Calculated properties

According to HSE06 on r²SCAN geometries, an In atom (with a share of the trapped electrons; neighbours O at 2.05, 2.16, 2.40 and 2.50 Å; nearest metal In at 2.78 Å; 4.28 Å from the defect) at interstitial H (charge -1; as a hydroxyl; nearest metals Ga at 2.4 Å, Ga at 2.6 Å, In at 2.6 Å, Ga at 2.7 Å and In at 3.0 Å) in amorphous indium gallium oxide with an atomic In:Ga ratio of 1:2 (remark: such values missed their lab check, which had only other elements; a learned potential made the glass; metals trap two of the electrons, and in HSE06 such forms are almost never as stable as charge +1) has an indium-115 quadrupolar coupling C_Q of -502 MHz and a η (EFG) of 0.41.
At the r²SCAN level, an In atom (bonded to 6 O; 3.51 Å from the defect) at an O vacancy (charge +2; the missing O was bonded to 3 In; nearest metals In at 2.7 Å, In at 2.7 Å, Ga at 2.8 Å, In at 2.9 Å and In at 3.2 Å) in amorphous indium gallium oxide with an atomic In:Ga ratio of 1:1 (remark: such values missed their lab check, which had only other elements; a learned potential made the glass) shows an indium-115 quadrupolar coupling C_Q of 254 MHz and a η (EFG) of 0.27.
At the r²SCAN with semicore states level, an In atom (bonded to 5 O at 2.04 to 2.18 Å) in amorphous indium zinc oxide with an atomic In:Zn ratio of 2:1 (melt-quench model no. 4, without defects) (remark: such values missed their lab check, which had only other elements; a learned potential made the glass) shows an indium-115 quadrupolar coupling C_Q of 311 MHz.
According to HSE06 on r²SCAN geometries, an In atom (with a share of the trapped electrons; neighbours O at 2.13, 2.22, 2.25 and 2.27 Å; nearest metal In at 3.02 Å; 1.81 Å from the defect) at an O vacancy (charge 0; the missing O was bonded to 3 In; nearest metals In at 1.8 Å, In at 1.9 Å, In at 2.2 Å, Zn at 3.4 Å and Zn at 3.5 Å) in amorphous In-Zn oxide (In:Zn = 5:1) (remark: such values missed their lab check, which had only other elements; a learned potential made the glass; it may ionize in a larger cell; includes a lasting rearrangement of the glass) has an indium-115 quadrupolar coupling C_Q of -162 MHz and a η (EFG) of 0.29.
According to r²SCAN with semicore states, an In atom (bonded to 6 O at 2.05 to 2.22 Å) in amorphous In-Ga-Zn oxide (In:Ga:Zn = 2:1:3) (defect-free, quenched sample 7) (remark: such values missed their lab check, which had only other elements; a learned potential made the glass) has an indium-115 quadrupolar coupling C_Q of -161 MHz.
According to HSE06 on r²SCAN geometries, an In atom (bonded to 5 O; 3.66 Å from the defect) at interstitial H (charge -1; as a hydroxyl; nearest metals Ga at 2.6 Å, In at 2.7 Å, In at 2.8 Å, In at 3.0 Å and In at 3.4 Å) in amorphous indium gallium zinc oxide with an atomic ratio of In:Ga:Zn = 3:2:1 (remark: such values missed their lab check, which had only other elements; a learned potential made the glass; it may ionize in a larger cell; metals trap two of the electrons, and in HSE06 such forms are almost never as stable as charge +1) has an indium-115 quadrupolar coupling C_Q of -313 MHz.
At the LAK on r²SCAN geometries level, an In atom (bonded to 6 O; 3.43 Å from the defect) at an O vacancy holding one H (charge +1; as H on metal; the missing O was bonded to 1 In and 2 Ga; nearest metals Ga at 1.7 Å, Ga at 2.2 Å, In at 2.3 Å, In at 3.0 Å and Zn at 3.4 Å) in amorphous indium gallium zinc oxide with an atomic ratio of In:Ga:Zn = 2:1:1 (remark: such values missed their lab check, which had only other elements; a learned potential made the glass) shows an indium-115 quadrupolar coupling C_Q of -172 MHz.
According to r²SCAN, an In atom (bonded to 6 O; 3.75 Å from the defect) at an O vacancy (charge 0; the missing O was bonded to 4 In; nearest metals In at 1.7 Å, In at 2.0 Å, In at 2.5 Å, In at 2.9 Å and Zn at 3.7 Å) in amorphous indium gallium zinc oxide with an atomic ratio of In:Ga:Zn = 10:1:1 (remark: such values missed their lab check, which had only other elements; a learned potential made the glass) has an indium-115 quadrupolar coupling C_Q of 247 MHz and a η (EFG) of 0.48.
According to LAK on r²SCAN geometries, an In atom (bonded to 5 O and 1 H; to 5 O without the defect; 1.87 Å from the defect) at interstitial H (charge -1; as H on metal; nearest metals Ga at 1.7 Å, In at 1.9 Å, Zn at 2.8 Å, Zn at 2.9 Å and Zn at 3.2 Å) in amorphous indium gallium zinc oxide with an atomic ratio of In:Ga:Zn = 1:1:2 (remark: such values missed their lab check, which had only other elements; a learned potential made the glass; usually not the lowest form at this charge; the sign means little, as η is near 1) has an indium-115 quadrupolar coupling C_Q of -244 MHz.
According to r²SCAN, an In atom (bonded to 6 O; 3.24 Å from the defect) at an O vacancy holding two H (charge +2; as one H on metal and a hydroxyl; the missing O was bonded to 3 Ga; nearest metals Ga at 1.8 Å, Ga at 2.1 Å, Ga at 2.1 Å, Ga at 3.1 Å and Ga at 3.6 Å) in amorphous In-Ga oxide (In:Ga = 1:5) (remark: such values missed their lab check, which had only other elements; a learned potential made the glass) has an indium-115 quadrupolar coupling C_Q of -316 MHz and a η (EFG) of 0.81.
At the r²SCAN with semicore states level, an In atom (bonded to 6 O at 2.09 to 2.52 Å) in amorphous In-Ga-Zn oxide (In:Ga:Zn = 4:1:1) (defect-free, quenched sample 5) (remark: such values missed their lab check, which had only other elements; a learned potential made the glass; the sign means little, as η is near 1) shows an indium-115 quadrupolar coupling C_Q of -203 MHz.
At the LAK on r²SCAN geometries level, an In atom (bonded to 5 O; 3.70 Å from the defect) at interstitial H (charge +1; as a hydroxyl; nearest metals In at 2.5 Å, In at 2.6 Å, In at 2.6 Å, In at 3.0 Å and In at 3.4 Å) in amorphous In₂O₃ (a-In₂O₃) (remark: such values missed their lab check, which had only other elements; a learned potential made the glass) shows an indium-115 quadrupolar coupling C_Q of 144 MHz.
According to HSE06 on r²SCAN geometries, an In atom (with a share of the trapped electrons; neighbours O at 2.14, 2.21 and 2.22 Å; nearest metal In at 2.86 Å; 5.94 Å from the defect) at interstitial H (charge -1; as a hydroxyl; nearest metals Ga at 2.4 Å, Ga at 2.5 Å, Ga at 2.6 Å, Ga at 3.0 Å and In at 3.1 Å) in amorphous indium gallium zinc oxide with an atomic ratio of In:Ga:Zn = 1:4:1 (remark: such values missed their lab check, which had only other elements; a learned potential made the glass; metals trap two of the electrons, and in HSE06 such forms are almost never as stable as charge +1) has an indium-115 quadrupolar coupling C_Q of -284 MHz and a η (EFG) of 0.41.
According to r²SCAN, an In atom (bonded to 6 O; 3.73 Å from the defect) at an O vacancy with one H 2.7 Å away (charge -1; as H on metal; the missing O was bonded to 1 In and 2 Zn; the metals nearest to the vacant site are Zn at 1.2 Å, Zn at 1.8 Å, In at 2.3 Å, Ga at 2.9 Å and Ga at 2.9 Å) in amorphous InGaZnO₄ (a-InGaZnO₄) (remark: such values missed their lab check, which had only other elements; a learned potential made the glass; metals trap two of the electrons, and in HSE06 such forms are almost never as stable as charge +1; the sign means little, as η is near 1) has an indium-115 quadrupolar coupling C_Q of -297 MHz and a η (EFG) of 0.95.
According to r²SCAN, an In atom (bonded to 5 O; 3.29 Å from the defect) at an O vacancy holding one H (charge +1; as H on metal; the missing O was bonded to 4 In; nearest metals In at 1.9 Å, In at 2.3 Å, In at 2.6 Å, In at 2.8 Å and In at 3.3 Å) in amorphous indium gallium oxide with an atomic In:Ga ratio of 3:1 (remark: such values missed their lab check, which had only other elements; a learned potential made the glass) has an indium-115 quadrupolar coupling C_Q of 143 MHz and a η (EFG) of 0.40.
According to LAK on r²SCAN geometries, an In atom (bonded to 5 O at 2.06 to 2.23 Å) in amorphous indium gallium zinc oxide with an atomic ratio of In:Ga:Zn = 3:1:1 (melt-quench model no. 8, without defects) (remark: such values missed their lab check, which had only other elements; a learned potential made the glass) has an indium-115 quadrupolar coupling C_Q of 222 MHz.
At the HSE06 on r²SCAN geometries level, an In atom (bonded to 7 O; to 6 O without the defect; 3.49 Å from the defect) at interstitial H (charge -1; as a hydroxyl; nearest metals In at 2.6 Å, In at 2.6 Å, In at 2.6 Å, Ga at 2.8 Å and In at 2.9 Å) in amorphous In-Ga oxide (In:Ga = 2:1) (remark: such values missed their lab check, which had only other elements; a learned potential made the glass; it may ionize in a larger cell; metals trap two of the electrons, and in HSE06 such forms are almost never as stable as charge +1) shows an indium-115 quadrupolar coupling C_Q of -259 MHz.
At the HSE06 on r²SCAN geometries level, an In atom (bonded to 6 O; 3.84 Å from the defect) at interstitial H (charge -1; as H on metal; nearest metals Zn at 1.6 Å, In at 1.9 Å, Zn at 2.2 Å, In at 3.2 Å and In at 3.2 Å) in amorphous In-Zn oxide (In:Zn = 1:1) (remark: such values missed their lab check, which had only other elements; a learned potential made the glass; usually not the lowest form at this charge) shows an indium-115 quadrupolar coupling C_Q of 84 MHz.
According to HSE06 on r²SCAN geometries, an In atom (bonded to 5 O; 2.63 Å from the defect) at an O vacancy with one H 2.1 Å away (charge -1; as H on metal; the missing O was bonded to 2 In and 2 Zn; the metals nearest to the vacant site are In at 1.4 Å, Zn at 2.2 Å, Zn at 2.6 Å, Zn at 2.7 Å and In at 2.7 Å) in amorphous indium gallium zinc oxide with an atomic ratio of In:Ga:Zn = 5:1:6 (remark: such values missed their lab check, which had only other elements; a learned potential made the glass; the structure isn't a minimum in HSE06; it may ionize in a larger cell; metals trap two of the electrons, and in HSE06 such forms are almost never as stable as charge +1) has an indium-115 quadrupolar coupling C_Q of -235 MHz.
According to r²SCAN, an In atom (bonded to 6 O; 3.59 Å from the defect) at an O vacancy with one H 3.8 Å away (charge -1; as H on metal; the missing O was bonded to 1 Ga and 2 Zn; the metals nearest to the vacant site are In at 1.6 Å, In at 1.8 Å, Zn at 1.9 Å, Zn at 3.5 Å and In at 3.6 Å) in amorphous indium gallium zinc oxide with an atomic ratio of In:Ga:Zn = 5:1:3 (remark: such values missed their lab check, which had only other elements; a learned potential made the glass; it may ionize in a larger cell; metals trap two of the electrons, and in HSE06 such forms are almost never as stable as charge +1) has an indium-115 quadrupolar coupling C_Q of -225 MHz and a η (EFG) of 0.57.
According to HSE06 on r²SCAN geometries, an In atom (bonded to 5 O and 1 H; to 5 O without the defect; 2.01 Å from the defect) at interstitial H (charge -1; as H on metal; nearest metals Zn at 1.6 Å, In at 2.0 Å, Zn at 2.7 Å, Zn at 2.8 Å and Zn at 3.1 Å) in amorphous indium gallium zinc oxide with an atomic ratio of In:Ga:Zn = 4:2:3 (remark: such values missed their lab check, which had only other elements; a learned potential made the glass; usually not the lowest form at this charge; includes a lasting rearrangement of the glass) has an indium-115 quadrupolar coupling C_Q of -135 MHz.
At the HSE06 on r²SCAN geometries level, an In atom (bonded to 6 O; to 5 O without the defect; 3.80 Å from the defect) at interstitial H (charge -1; as a hydroxyl; nearest metals Zn at 2.3 Å, Zn at 2.4 Å, Zn at 2.6 Å, Ga at 2.8 Å and Ga at 3.5 Å) in amorphous indium gallium zinc oxide with an atomic ratio of In:Ga:Zn = 1:2:1 (remark: such values missed their lab check, which had only other elements; a learned potential made the glass; metals trap two of the electrons, and in HSE06 such forms are almost never as stable as charge +1; includes a lasting rearrangement of the glass; the sign means little, as η is near 1) shows an indium-115 quadrupolar coupling C_Q of 197 MHz.
At the LAK on r²SCAN geometries level, an In atom (bonded to 5 O; 2.94 Å from the defect) at interstitial H (charge -1; as a hydroxyl; nearest metals Zn at 2.4 Å, Zn at 2.5 Å, Zn at 2.7 Å, Zn at 2.8 Å and Zn at 2.8 Å) in amorphous indium zinc oxide with an atomic In:Zn ratio of 1:5 (remark: such values missed their lab check, which had only other elements; a learned potential made the glass; it may ionize in a larger cell; metals trap two of the electrons, and in HSE06 such forms are almost never as stable as charge +1; the sign means little, as η is near 1) shows an indium-115 quadrupolar coupling C_Q of -233 MHz.